DFT results

M-phase (P21/c) ZrO$_2$ (110) film with 10 layers of metal ions and vacuum on both sides, unpassivated | r2SCAN+rVV10 (remark: not checked against measurements; the k-mesh can miss a band edge) | mean electron affinity χ of the two faces, referenced to the bulk conduction band minimum 1.96 eV
reaction MoH2Cp2(g) + 2 SiH3N(CH3)2(g) → MoSi2(s) + 2 CH3NCH2(g) + 5 C2H2(g) + 5 H2(g) | RPBE//rev-vdW-DF2 (remark: this method missed its lab check, putting depositions too far uphill) | reaction energy from total electronic energies 10.54 eV | free energy change of the reaction at 200 °C, 1 bar of each gas 3.41 eV | free energy change of the reaction at 300 °C, 1 bar of each gas 2.13 eV | free energy change of the reaction at 400 °C, 1 bar of each gas 0.82 eV
Al3Sc (space group Pm-3m), N trapped at a vacancy of Sc, N next to 4 Al and 1 Sc, including the vacancy's formation, N taken from N2 gas, removed Sc referred to the pure element | DFT-r2SCAN (remark: not checked against measurements) | dissolution energy neglecting zero-point vibrations 1.56 eV | heat of solution with zero-point correction 1.57 eV
a-InGaZnO (In:Ga:Zn = 1:1:2), Zn atom (bonded to 4 O; 3.34 Å from the defect) at interstitial H (charge -1; as a hydroxyl; nearest metals Zn at 2.3 Å, Zn at 2.3 Å, Ga at 2.5 Å, Ga at 2.8 Å and In at 3.0 Å) | LAK on r2SCAN geometries (remark: such values missed their lab check; a learned potential made the glass; metals trap two of the electrons, and in HSE06 such forms are almost never as stable as charge +1) | zinc-67 quadrupolar coupling C_Q 33.6 MHz
amorphous SiO$_2$ with 4.1×10¹⁴ OH/cm², reaction [C4H10O2Si]H* + MoO2Cl2 → [C4H10O2Si]MoO2Cl* + HCl at a full inhibitor layer of butyltrihydroxysilane (bound by Si(nBu)(OH)3 + H* → SiC4H11O2* + H2O; 2.8 per nm²), surface cell area 1.45 nm², p = 10 Pa | transition-state theory on optB88-vdW//r2SCAN+rVV10 (remark: not checked against measurements; one patch of a glass that a learned potential made; the slab has a lower form; with estimated vibrations) | Arrhenius activation energy referenced to the adsorbed state at 400 °C 0.72 eV | log10[k(400 °C)/s⁻¹] for the adsorbed precursor state reacting 7.8 | log k$_b$ (base 10, backward reaction, s⁻¹) at 400 °C 11.5 | log10 of the fraction of impinging molecules that react at 400 °C -2.5
Hf atom dissolved interstitially in amorphous W$_2$N, largest interstitial voids as initial sites, relaxed, arithmetic mean over sites | PBEsol on r2SCAN geometries (remark: the same calculation in r2SCAN missed its lab check; a learned potential made the glass; single hops understate the barrier to diffusion) | single-hop diffusion barrier, easiest hop 2.34 eV | insertion energy at the transition state of the easiest hop, with respect to bulk Hf 0.73 eV
Si–O bond cleavage in SiF$_3$-OGe(OH)$_3$ (a cluster model of SiGe oxide) by H$_3$PO$_4$ in aqueous solution, with 3 extra explicit water molecules and 1 M etchant, via an associative route | r2SCAN-D4/SMD//B3LYP-D4 (remark: this method missed its lab check) | ΔG‡ at 25 °C (maximum rise in G from the reactants or any prior minimum) 27.7 kJ mol⁻¹ | base-10 logarithm of the per-bond Eyring rate in s⁻¹ at 25 °C and an etchant concentration of 1 mol L⁻¹ 7.9
regular Si-O bond near the interface of nitrided SiO2 on 4H-SiC(11-20), 0.7 Å into the amorphous SiO2 from interface 1, total charge 0, reaction: Si-O + HF → Si-F + H-O | DFT-HSE06 (remark: one path at one site in one model; an end point may not be fully relaxed; the path dips below its end; not checked against measurements) | activation energy of the reverse reaction 0.15 eV | reaction energy, ΔE 0.96 eV
pristine Ru(0001), reaction Ru(EtCp)2 → C14H17Ru* + H* (by C-H scission; Ru(EtCp)2 = bis(ethylcyclopentadienyl)ruthenium) at a full inhibitor layer of chlorotrimethylsilane (bound by SiMe3Cl → SiC3H8Cl* + ½ H2; 1.9 per nm²), surface cell area 1.57 nm², p = 10 Pa | transition-state theory on optB88-vdW//r2SCAN+rVV10 (remark: not checked against measurements; an unconfirmed saddle; assumes that the H is carried off; other bonds change too; the inhibitors move aside, over an unknown barrier; with estimated vibrations) | log10 of net reaction events per site per second at 150 °C, disregarding competing reactions 4.2 | log10 of net reaction events per site per second at 250 °C, disregarding competing reactions 4.1 | log10 of net reaction events per site per second at 350 °C, disregarding competing reactions 4.1
a-GaZnO (Ga:Zn = 1:2), Zn atom (bonded to 4 O at 1.89 to 2.45 Å), quenched sample no. 1, free of defects | r2SCAN with semicore states (remark: such values missed their lab check; a learned potential made the glass) | zinc-67 quadrupolar coupling C_Q 38.4 MHz
intermediate in the gas-phase exchange of ligands between Ta(CH$_3$)$_3$Cl$_2$ and AlH$_3$ to give TaH(CH$_3$)$_3$Cl and AlH$_2$Cl, singlet state, after bond formation but before bond cleavage | ωB97X-D3(BJ) | length of the Ta–Cl bond that is cleaved in the reaction 2.62 Å | Mayer bond order of the Ta–Cl bond broken in the reaction 0.47 | length of the Al–H bond that is cleaved in the reaction 1.68 Å | Mayer bond order of the Al–H bond broken in the reaction 0.42 | separation of the tantalum and hydrogen atoms between which the reaction forms a bond 1.90 Å | Mayer bond order of the Ta–H bond formed in the reaction 0.48
clean NiAl(110) surface, surface Ni atom (bonded to 6 Al and 4 Ni, and to C of the adsorbate; level with the adsorbate-free surface's top heavy atom) beside intact adsorbed CO, surface coverage 1.08 nm⁻² | r2SCAN+rVV10 | shortest Ni–Al bond 2.52 Å | maximum Ni–Al bond length 2.54 Å | length of the shortest nickel–nickel bond 2.90 Å | d$_{max}$(Ni–Ni) 2.92 Å | interatomic distance of the Ni-C bond (substrate to adsorbate) 1.75 Å
gas-phase dissociative electron attachment e⁻ + PdCp(NH2) → Pd(NH2)⁻ + Cp | PBE0-D3(BJ)//ωB97X-D3(BJ) (remark: not checked against measurements) | 0 K thermochemical threshold energy 1.13 eV
am-InGaZnO$_4$, In atom (bonded to 5 O; 3.53 Å from the defect) at interstitial H (charge +1; as a hydroxyl; nearest metals Zn at 2.2 Å, Zn at 2.4 Å, In at 2.5 Å, Ga at 2.7 Å and Ga at 2.8 Å) | HSE06 on r2SCAN geometries (remark: such values missed their lab check, which had only other elements; a learned potential made the glass) | ¹¹⁵In NQCC (C_Q) -285 MHz
the gas-phase reaction ZrCpH3 → ZrCpH2 + H | a collision-limit estimate on PBE0-D3(BJ) (remark: not checked against measurements) | log10 of the upper limit to the high-pressure-limit rate constant (s⁻¹) at 200 °C -16.0 | log10 of the upper limit to the high-pressure-limit rate constant (s⁻¹) at 300 °C -10.4 | log10 of the upper limit to the high-pressure-limit rate constant (s⁻¹) at 400 °C -6.4
SiO$_2$-covered Si(110), Si atom (bonded to 1 O at 1.67 Å and 3 Si at 2.32 to 2.35 Å; 4.1 Å from the defect's centre; 1.0 Å into the Si from the interface) at a Si vacancy (charge 0; 1.0 Å into the Si from the interface) in a stack | r2SCAN ΔSCF on HSE06 geometries (remark: atoms' shifts narrowly missed their lab check; one small model of the interface; atoms move off their sites; the frozen core made Si's shifts 12% too large in test molecules; not converged with the cell's size) | ΔBE(Si 2p) vs. the interior mean of defect-free Si 0.66 eV